Computed values

- rhombohedral Li<sub>2</sub>AgFeF<sub>6</sub> in No. 146: PBEsol, on the structure from r²SCAN+U electronic permittivity in PBEsol 3.55
- fluorite-type HgF<sub>2</sub>: PBEsol, on the structure from r²SCAN+D4 electronic permittivity in PBEsol 3.95
- 2H-YCuO2 in P63/mmc: PBEsol, on the structure from HSE06 electronic permittivity in PBEsol 5.03
- K2GeAs2 in Ibam: PBEsol, on the structure from r²SCAN+rVV10 electronic permittivity in PBEsol 7.22
- TlSe-type TlInTe<sub>2</sub>: PBEsol, on the structure from r²SCAN+rVV10 electronic permittivity in PBEsol 13.69